Simulation summary

DFT (r2SCAN) gives HfMo3W2N6 [P3m1, no. 156] (at the lattice parameters of HfMo3Cr2N6) a calculated E_gap of 0.00 eV. DFT (r2SCAN) gives GaAl4PAs4 [R3m] (+1.12% shear strain between [1-100] and [11-20]) a calculated E_gap of 1.55 eV.